Compound, Symmetry, Case, Method, Remark, Result
LuSF, R-3m, holes, r2SCAN with spin–orbit coupling, -, highest power factor over relaxation time (300 K) 7.6 ×10¹⁰ W/(m K² s); highest power factor over relaxation time (600 K) 21 ×10¹⁰ W/(m K² s); highest power factor over relaxation time (900 K) 35 ×10¹⁰ W/(m K² s)
SrAl4Sb2O12, I4/m, electrons, r2SCAN with spin–orbit coupling, -, Seebeck coefficient at 300 K (doping 1e+18 per cm³) -388 μV/K; Seebeck coefficient at 300 K (doping 1e+19 per cm³) -199 μV/K; Seebeck coefficient at 300 K (doping 1e+20 per cm³) -62 μV/K
Sr2CuO2I2, I4/mmm, -, r2SCAN+rVV10, -, volume 22.9 Å³ per atom
Li2BaMnV2O8, P-3, at T = 300 K, r2SCAN+U, -, lattice thermal conductivity 3.1 W/(m K); isotopically pure lattice thermal conductivity 3.1 W/(m K); lattice thermal conductivity in 100 nm grains 2.3 W/(m K); lattice thermal diffusivity 1.3 mm²/s; isochoric heat capacity 2.49 MJ/(m³ K); heat capacity weighted anharmonic linewidth percent of frequency 2.3
ScIn(PO4)2, I-4m2, -, r2SCAN, -, highest polar longitudinal frequency 1193 cm-1
BiInS3, Ama2, -, HSE06, -, electronic permittivity 7.73; refractive index 2.78; birefringence 0.537; reflectance below the gap 0.222; electronic polarisability 20.8 Å³ per formula unit
Cu2ZnGeSe2S2, Pmn21, holes, r2SCAN with spin–orbit coupling, "The undoped crystal's own electrons and holes change the coefficient by 10 μV/K or more up to 10¹⁸ per cm³ at 600 K and up to 10¹⁹ at 900 K, and the second set's often at heavier doping and lower temperature too. Those values, of which some even have their sign reversed, hang on the gap, and on giving electrons and holes the same relaxation time. r2SCAN usually makes a gap too narrow. HSE06 gives these bands a gap of 1.45 eV", Seebeck coefficient at 900 K (doping 1e+18 per cm³) -41 μV/K; Seebeck coefficient at 900 K (doping 1e+19 per cm³) 434 μV/K; Seebeck coefficient at 900 K (doping 1e+20 per cm³) 281 μV/K; Seebeck coefficient at 900 K (doping 1e+21 per cm³) 138 μV/K
PtSi2, Pnnm, -, r2SCAN, -, root mean square Fermi speed 0.54 ×10⁶ m/s; coupling weighted logarithmic mean phonon energy 18 meV; coupling weighted root mean square phonon energy 26 meV; lambda times mean square phonon energy 280 meV²; phonon energy below which half of lambda lies 15 meV; highest phonon energy 57 meV
CsNaTiO3, Cmcm, -, r2SCAN, -, volume 15.8 Å³ per atom
AgHg2InS4, I-42m, electrons, r2SCAN with spin–orbit coupling, "The undoped crystal's own electrons and holes change the coefficient by 10 μV/K or more up to 10¹⁸ per cm³ at 600 K and up to 10¹⁹ at 900 K, and the second set's often at heavier doping and lower temperature too. Those values hang on the gap, and on giving electrons and holes the same relaxation time. r2SCAN usually makes a gap too narrow. HSE06 gives these bands a gap of 0.90 eV", Seebeck coefficient at 300 K (doping 1e+18 per cm³) -152 μV/K; Seebeck coefficient at 300 K (doping 1e+19 per cm³) -54 μV/K
β-Ge3N4, P63/m, holes, HSE06 with spin–orbit coupling, -, Seebeck coefficient at 600 K (doping 1e+18 per cm³) 772 μV/K; Seebeck coefficient at 600 K (doping 1e+19 per cm³) 574 μV/K; Seebeck coefficient at 600 K (doping 1e+20 per cm³) 376 μV/K; Seebeck coefficient at 600 K (doping 1e+21 per cm³) 177 μV/K
Ag3CrO4F, P-43m, electrons, r2SCAN with spin–orbit coupling, "The undoped crystal's own electrons and holes change the coefficient by 10 μV/K or more up to 10¹⁸ per cm³ at 900 K, and the second set's often at heavier doping and lower temperature too. Those values hang on the gap, and on giving electrons and holes the same relaxation time. r2SCAN usually makes a gap too narrow. HSE06 gives these bands a gap of 2.45 eV", Seebeck coefficient at 300 K (doping 1e+18 per cm³) -680 μV/K; Seebeck coefficient at 300 K (doping 1e+19 per cm³) -482 μV/K; Seebeck coefficient at 300 K (doping 1e+20 per cm³) -287 μV/K; Seebeck coefficient at 300 K (doping 1e+21 per cm³) -120 μV/K
Hg2Cr2O8·H2O, C2/c, holes, r2SCAN with spin–orbit coupling, "The holes are so heavy that they may hop rather than move in bands, which the calculation assumes", Seebeck coefficient at 600 K (doping 1e+18 per cm³) 777 μV/K; Seebeck coefficient at 600 K (doping 1e+19 per cm³) 578 μV/K; Seebeck coefficient at 600 K (doping 1e+20 per cm³) 380 μV/K; Seebeck coefficient at 600 K (doping 1e+21 per cm³) 182 μV/K
GaSiSe, R-3m, -, r2SCAN+rVV10 and r2SCAN, -, strongest Raman line 101 cm-1; strongest Raman line percent of area 81; strongest Raman line efficiency 6300 ×10⁻⁹ per cm per sr; total Raman efficiency 7800 ×10⁻⁹ per cm per sr; mean electronic permittivity 8.00
SbTeSe3, P21/m, -, r2SCAN+rVV10, has imaginary modes; without LO-TO splitting, highest zone-center phonon 263 cm⁻¹
CaP2N4, Cc, holes, r2SCAN with spin–orbit coupling, -, Seebeck coefficient at 900 K (doping 1e+18 per cm³) 745 μV/K; Seebeck coefficient at 900 K (doping 1e+19 per cm³) 546 μV/K; Seebeck coefficient at 900 K (doping 1e+20 per cm³) 348 μV/K; Seebeck coefficient at 900 K (doping 1e+21 per cm³) 151 μV/K
YAgBi2S5, Cmc21, -, r2SCAN+rVV10 and r2SCAN, signs depend on the cell's orientation, piezoelectric stress coefficient (e15) 2.16 C/m²; piezoelectric stress coefficient (e24) -0.51 C/m²; piezoelectric stress coefficient (e31) -0.11 C/m²; piezoelectric stress coefficient (e32) 0.31 C/m²; piezoelectric stress coefficient (e33) 0.51 C/m²
HgCd2Se2S, Cmc21, electrons, HSE06 with spin–orbit coupling, -, highest power factor over relaxation time (300 K) 1.3 ×10¹⁰ W/(m K² s); highest power factor over relaxation time (600 K) 3.4 ×10¹⁰ W/(m K² s); highest power factor over relaxation time (900 K) 6.2 ×10¹⁰ W/(m K² s)
FeZr2S4, Cm, -, r2SCAN, -, highest phonon frequency 403 cm-1; highest longitudinal phonon frequency at gamma 393 cm-1; mean phonon frequency 227 cm-1; Debye temperature of the mean phonon frequency 436 K; widest phonon gap 22 cm-1; zero point energy 42.3 meV/atom
MnTi2F9, C2/m, -, r2SCAN+U, -, formation energy -3.47 eV per atom
SrAgScTe3, P21/m, -, HSE06 with spin–orbit coupling, -, undoped carriers of each sign (600 K) 1.3e+16 per cm³; undoped carriers of each sign (900 K) 3.6e+17 per cm³
Zn3BeS4, I-42m, -, r2SCAN, -, mean on site force constant (Zn) 117 N/m; mean on site force constant (Be) 125 N/m; mean on site force constant (S) 167 N/m
CaMg3(CO3)4, R32, -, r2SCAN, without LO-TO splitting, highest zone-center phonon 1512 cm⁻¹
Hg2ZnSe3, Cc, -, r2SCAN with spin–orbit coupling, "The undoped crystal's own electrons and holes change the coefficient by 10 μV/K or more up to 10¹⁹ per cm³ at 300 K, up to 10²⁰ at 600 K and up to 10²⁰ at 900 K, and the second set's often at heavier doping and lower temperature too. Those values, of which some even have their sign reversed, hang on the gap, and on giving electrons and holes the same relaxation time. r2SCAN usually makes a gap too narrow. HSE06 gives these bands a gap of 0.47 eV", "undoped Seebeck coefficient (third, 300 K) -76 μV/K; undoped Seebeck coefficient (third, 600 K) -73 μV/K; undoped Seebeck coefficient (third, 900 K) -69 μV/K"
NaSr3BiO6, R-3c, electrons, HSE06 with spin–orbit coupling, -, highest power factor over relaxation time (300 K) 2.7 ×10¹⁰ W/(m K² s); highest power factor over relaxation time (600 K) 7.4 ×10¹⁰ W/(m K² s); highest power factor over relaxation time (900 K) 13 ×10¹⁰ W/(m K² s)
La2ScRhO6, P21/c, -, r2SCAN, -, electronic permittivity 5.56; ionic permittivity 17.4; refractive index 2.36; birefringence 0.023; reflectance below the gap 0.163; electronic polarisability 18.5 Å³ per formula unit
InNbF6, R-3, -, r2SCAN, -, electronic permittivity 2.61; refractive index 1.62; birefringence 0.065; reflectance below the gap 0.055; electronic polarisability 12.6 Å³ per formula unit; highest polar longitudinal frequency 694 cm-1
Al4Sb3As, P-43m, -, HSE06 with spin–orbit coupling, -, undoped Seebeck coefficient with scattering by density of states (600 K) -916 μV/K; undoped Seebeck coefficient with scattering by density of states (900 K) -584 μV/K
CsAuO, I4/mmm, -, r2SCAN and r2SCAN+rVV10, -, highest polar longitudinal frequency 568 cm-1
In3AsSe6, P-1, -, r2SCAN and r2SCAN+rVV10, -, highest polar longitudinal frequency 256 cm-1
RuP3, P-1, holes, r2SCAN with spin–orbit coupling, "The undoped crystal's own electrons and holes change the coefficient by 10 μV/K or more up to 10¹⁸ per cm³ at 900 K, and the second set's often at heavier doping and lower temperature too. Those values hang on the gap, and on giving electrons and holes the same relaxation time. r2SCAN usually makes a gap too narrow. HSE06 gives these bands a gap of 1.91 eV", Seebeck coefficient at 300 K (doping 1e+18 per cm³) 600 μV/K; Seebeck coefficient at 300 K (doping 1e+19 per cm³) 404 μV/K; Seebeck coefficient at 300 K (doping 1e+20 per cm³) 223 μV/K; Seebeck coefficient at 300 K (doping 1e+21 per cm³) 87 μV/K
V2GaC, P63/mmc, at T = 300 K, r2SCAN, "metallic, and in good metals electrons carry most of the heat; the lattice part leaves out scattering by electrons, so may be too high", electronic thermal conductivity by Wiedemann Franz at 300 K 34 W/(m K); lattice thermal conductivity (a) 26 W/(m K); lattice thermal conductivity (b) 26 W/(m K); lattice thermal conductivity (c) 14 W/(m K)